Calculated properties

Within LDA, CsRb2NbSe3Te in Cm (+1% uniaxial strain along [010]) is found to have an energy relative to the unstrained cell of 0.188 meV/atom and a uniaxial stress, positive in tension of 0.173 GPa.

Within r2SCAN+SOC, CdN6 (cadmium nitride) in C2, no. 5 (ε_[100] = +2.4%, uniaxial) is found to have an energy relative to the unstrained cell of 0.710 meV/atom and a uniaxial stress, positive in tension of 0.652 GPa.